formula & symmetry & functional & remark & energy of mixing from InSc3Ag2 and InTi3Ag2 in the P4/mmm structure [meV/atom] \\
\hline
In2Sc5TiAg4 & I4/mmm & r²SCAN & doubtful: the cell and its end members may not have kept one structure & 15.10 \\
intermetallic In$_2$ScTi$_5$Ag$_4$ & I4/mmm & SevenNet-0 (machine-learned potential) & doubtful: the cell and its end members may not have kept one structure & 22.70 \\